{"formula": "Zr₃ReOsSi₂ (001) surface", "sg": "I4₁md, #109", "xc": "r2SCAN", "surface formation energy [J/m^2]": 1.76}
{"formula": "InAs(100)/RhGe interface", "xc": "r2SCAN with HSE06 band edges", "remark": "this method failed a lab check: a barrier's change between two contacts on one III–V crystal; this method failed a lab check: a barrier's change between two nitrides or other such compounds on Si or Ge", "Schottky barrier to the conduction band [eV]": -0.318, "Schottky barrier to the valence band [eV]": 0.567}